Simulation summary

* SrZrSeO6 [P312]: r2SCAN calculated density 4.673 g/cc, average nearest-neighbor distance 1.923 angstrom, lattice parameter a 5.253 angstrom, length of lattice vector c 5.261 angstrom, average of the 6 shortest interatomic distances from the Se site 1.809 angstrom
* monoclinic NbOBr2I [C2/m]: r2SCAN+D3(BJ) average distance between Nb and its 2 nearest neighbours 1.923 angstrom
* La4SeS3F4 [Fmm2]: vdW-DF2 cell volume per atom 21.7 Å³ per atom
* tetragonal InBiO2S [P4mm]: SevenNet-l3i5 (machine-learned potential) elastic stiffness coefficient c44 9.14 GPa, ν (Hill average) 0.371, isotropic aggregate V_P 3.999 km/s, S-wave velocity of the polycrystalline material 1.813 km/s, Debye temperature (elastic) 229.5 K
* In3Al2As4Sb [Imm2]: r2SCAN minimum optical phonon frequency ω_min at the Γ point (imaginary modes negative) 43.25 1/cm
* tetragonal InMn2AgTe4 [I-42m], +1.5% equibiaxial strain in (001): MS0 total magnetic moment per atom 0.00 Bohr magnetons per atom
* Ti3Pd [I4/mmm]: OFR2 (remark: doubtful: the average over energy may be far from the value at the Fermi level itself, and can even change the other way) electronic density of states near the Fermi level (within about 0.2 eV) 1.487 states/eV per atom
* monoclinic ordered Ca2AsCl0.5Br0.5 [P2/m]: LDA theoretical band-gap energy 1.28 eV
* orthorhombic HfTi2C3 [Immm]: HISS compression modulus 273 GPa
* BaCu [R-3m]: PBEsol formation enthalpy -0.04 eV per atom
* monoclinic ordered Sr0.5Ca0.5I0.75Br1.25 [Cm]: r2SCAN+D3(BJ) cell volume per atom 38.6 Å³ per atom
* CsIO3 [R3m]: PBEsol ε(0) 7.3
* tetragonal Os2YP2 [I4/mmm]: HSE06 electronic density of states near the Fermi level (within about 0.2 eV) 0.200 states/eV per atom
* orthorhombic ordered LaAl0.5Ga0.5 [Amm2]: MACE-MPA-0 (machine-learned potential) cell volume per atom 28.6 Å³ per atom
* tetragonal GaMg2AgO4 [I-42m]: SOGGA (remark: without LO-TO splitting) highest-frequency Γ mode without LO–TO splitting 631 1/cm
* rhombohedral ordered Hg0.5Zn0.5Se0.75Te0.25 [R3m]: HSE06 theoretical direct band gap 0.570 eV, hole conductivity effective mass (directional harmonic mean) 0.145 m0